Calculated properties

1. NiPd3Si8 [Pm-3m]: MS0 formation energy per atom -0.09 eV per atom
2. MgRuO4 [P2/c]: GGA-PBEsol Debye temperature from elastic constants 560.0 K